Calculated properties

| crystal | case | functional | shortest Ti-Cu distance from the solute [Å] | Bader charge of the Ti solute [e] | Hirshfeld magnetic moment of the Ti solute [μB] | Voronoi volume of the Ti solute [Å³] |
|---|---|---|---|---|---|---|
| Ti at the Σ17(410)[001] STGB in fcc Cu | most favorable segregation site, 1 solute per 0.79 nm² | DFT (r2SCAN) | 2.65 | 1.43 | 0.66 | 15.0 |